Computed values

Within r²SCAN+SOC, Sn incorporated on the Sb sublattice (Sn_Sb) in InSb (indium antimonide) (space group P3m1) (substituted fraction x = 1/18) (remark: doubtful: it includes the strain energy of another functional's geometry) is found to have a substitution energy of 0.77 eV.

Within HSEsol, MoVS3Se (space group Cm) is found to have a density of states within about 0.4 eV of the Fermi energy of 0.338 states/eV per atom.